Rb2TlAcF8 in P2/m, no. 10 was studied in r2SCAN meta-GGA, where its energy spacing of the two uppermost valence bands equals 0.00 eV. Within r2SCAN+rVV10, C2H10N2O8P2Zn2 in C2/c, no. 15 is found to have an energy spacing of the two uppermost valence bands of 0.02 eV. RbAuBr2Cl in C2/m, no. 12 was studied in r2SCAN+rVV10, where its energy spacing of the two uppermost valence bands equals 0.82 eV. Within r2SCAN+rVV10, Ag3NbTe2S2 in Cmm2, no. 35 is found to have an energy spacing of the two uppermost valence bands of 0.01 eV.